Simulation summary

crystal; symmetry; theory; result; experiment
FrNa2AsO4; I-42m; PET-MAD-S 1.6 (machine-learned potential); "shear modulus (Hill average) 16.23 GPa; Young's modulus (Hill average) 43.18 GPa; elastic constant C11 72.60 GPa; elastic constant C12 41.29 GPa; elastic constant C13 26.67 GPa; elastic constant C33 56.13 GPa"; -
C₂GeSi₇; No. 44; PET-OMAD-S (machine-learned potential); "shear modulus (Hill average) 65.95 GPa; Young's modulus (Hill average) 166.4 GPa; Poisson's ratio (Hill average) 0.261; Vickers hardness (empirical estimate) 9.958 GPa; longitudinal speed of sound in a polycrystal 8.183 km/s; transverse speed of sound in a polycrystal 4.651 km/s"; -
Mg2TaN3; C2/m; PET-MAD-S 1.6+D3(BJ) (machine-learned potential); "shear modulus (Hill average) 153.3 GPa; Young's modulus (Hill average) 363.8 GPa; energy relative to the C2/c structure -47.81 meV/atom; Poisson's ratio (Hill average) 0.186; longitudinal speed of sound in a polycrystal 7.366 km/s; transverse speed of sound in a polycrystal 4.574 km/s"; -
mercury telluride; No. 154; PET-OMAD-S (machine-learned potential); "shear modulus (Hill average) 13.11 GPa; Young's modulus (Hill average) 34.59 GPa; elastic constant C11 45.84 GPa; elastic constant C12 18.54 GPa; elastic constant C13 27.59 GPa; elastic constant C33 52.26 GPa"; HgTe (F-43m): shear modulus = 14.6 GPa (290 K, Hill average from single-crystal stiffnesses), Young's modulus = 39.4 GPa (290 K, Hill average from single-crystal stiffnesses)
Ba₂SrCaCu; No. 123; PET-OMat-S (machine-learned potential); "shear modulus (Hill average) 8.09 GPa; Young's modulus (Hill average) 20.18 GPa; elastic constant C11 25.30 GPa; elastic constant C12 2.95 GPa; elastic constant C13 10.31 GPa; elastic constant C33 22.92 GPa"; -
Zr₂TeS; No. 26; MACE-MPA-0 (machine-learned potential); "shear modulus (Hill average) 43.74 GPa; Young's modulus (Hill average) 112.4 GPa; highest zone-centre vibration of the computed cell 281.6 cm⁻¹; Poisson's ratio (Hill average) 0.285; longitudinal speed of sound in a polycrystal 4.763 km/s; transverse speed of sound in a polycrystal 2.614 km/s"; -
Hf₃Ru₂Pt; No. 123; PET-OMat-S (machine-learned potential); "shear modulus (Hill average) 63.16 GPa; Young's modulus (Hill average) 170.1 GPa; elastic constant C11 291.6 GPa; elastic constant C12 117.5 GPa; elastic constant C13 153.6 GPa; elastic constant C33 234.5 GPa"; -
Ga₃BP₄; No. 38; GFN1-xTB (tight binding); "shear modulus (Hill average) 41.00 GPa; Young's modulus (Hill average) 105.6 GPa; Poisson's ratio (Hill average) 0.287; Vickers hardness (empirical estimate) 6.190 GPa; longitudinal speed of sound in a polycrystal 6.190 km/s; transverse speed of sound in a polycrystal 3.381 km/s"; -
Ba₂SrNAs; No. 123; optPBE-vdW; "shear modulus (Hill average) 29.68 GPa; Young's modulus (Hill average) 72.16 GPa; elastic constant C11 85.58 GPa; elastic constant C12 19.31 GPa; elastic constant C13 18.77 GPa; elastic constant C33 96.33 GPa"; -
YTiHfIr₂; No. 119; PET-OMat-S (machine-learned potential); "shear modulus (Hill average) 31.52 GPa; Young's modulus (Hill average) 87.90 GPa; elastic constant C11 174.1 GPa; elastic constant C12 119.9 GPa; elastic constant C13 117.2 GPa; elastic constant C33 193.0 GPa"; -
Zr₄PdAg; No. 123; PET-OMat-S (machine-learned potential); "shear modulus (Hill average) 38.60 GPa; Young's modulus (Hill average) 103.0 GPa; elastic constant C11 160.5 GPa; elastic constant C12 63.38 GPa; elastic constant C13 92.38 GPa; elastic constant C33 119.8 GPa"; -
Cu₁₀AgAu; No. 12; EAM (force field); "shear modulus (Hill average) 20.66 GPa; Young's modulus (Hill average) 58.21 GPa; highest zone-centre vibration of the computed cell 244.9 cm⁻¹; energy of mixing from Cu5Au and Cu5Ag in the Cmmm structure -1.746 meV/atom; Poisson's ratio (Hill average) 0.409; longitudinal speed of sound in a polycrystal 3.642 km/s"; -
BeCdSi₂P₄; No. 82; PET-MAD-S 1.6 (machine-learned potential); "shear modulus (Hill average) 50.07 GPa; Young's modulus (Hill average) 125.6 GPa; elastic constant C11 132.0 GPa; elastic constant C12 60.41 GPa; elastic constant C13 62.97 GPa; elastic constant C33 130.6 GPa"; -
BaSrAl₄S₄Se₄; No. 21; PET-OMat-S+D3(BJ) (machine-learned potential); "shear modulus (Hill average) 20.95 GPa; Young's modulus (Hill average) 52.53 GPa; highest zone-centre vibration of the computed cell 478.6 cm⁻¹; energy of mixing from BaAl2S2Se2 and SrAl2S2Se2 in the Cccm structure 3.186 meV/atom; Poisson's ratio (Hill average) 0.254; longitudinal speed of sound in a polycrystal 4.211 km/s"; -
CuGa₄AlTe₈; No. 111; PET-OMat-S (machine-learned potential); "shear modulus (Hill average) 17.82 GPa; Young's modulus (Hill average) 44.39 GPa; elastic constant C11 44.52 GPa; elastic constant C12 22.98 GPa; elastic constant C13 20.81 GPa; elastic constant C33 43.30 GPa"; -
W₃Nb; No. 25; DFT (PBEsol); "shear modulus (Hill average) 97.06 GPa; Young's modulus (Hill average) 260.8 GPa; Poisson's ratio (Hill average) 0.344; longitudinal speed of sound in a polycrystal 4.994 km/s; transverse speed of sound in a polycrystal 2.438 km/s; elastic Debye temperature 321.0 K"; -